Simulation summary

crystal, space group, case, method, result
Li5Nb2O8, P1, start: HSE06, spin-polarised G₀W₀@HSE06 (with r2SCAN+U's spin-orbit coupling added), conduction-band-edge exchange splitting ΔEex (G₀W₀/HSE06 + SOC) 3.66 eV; offset of the lowest unoccupied d level above the conduction band edge from HSE06-based G₀W₀ including spin-orbit coupling 3.63 eV
Cu2ZnMnIn2O6, #6, -, spin-polarised G₀W₀@HSE06 (with r2SCAN+U's spin-orbit coupling added), conduction-band-edge exchange splitting ΔEex (G₀W₀/HSE06 + SOC) 0.00 eV; SOC-corrected G₀W₀ bandgap (HSE06 starting point) 1.76 eV; offset of the lowest unoccupied d level above the conduction band edge from HSE06-based G₀W₀ including spin-orbit coupling 4.38 eV
Fe2AlVO6, #146, -, spin-polarised G₀W₀@HSE06 (with PBEsol+U's spin-orbit coupling added), conduction-band-edge exchange splitting ΔEex (G₀W₀/HSE06 + SOC) 0.27 eV; SOC-corrected G₀W₀ bandgap (HSE06 starting point) 2.66 eV; offset of the lowest unoccupied d level above the conduction band edge from HSE06-based G₀W₀ including spin-orbit coupling 0.00 eV
thortveitite-type cobalt pyroarsenate, -, -, spin-polarised G₀W₀@HSE06 (with r2SCAN+U's spin-orbit coupling added), conduction-band-edge exchange splitting ΔEex (G₀W₀/HSE06 + SOC) 0.00 eV; SOC-corrected G₀W₀ bandgap (HSE06 starting point) 4.73 eV; offset of the lowest unoccupied d level above the conduction band edge from HSE06-based G₀W₀ including spin-orbit coupling 1.54 eV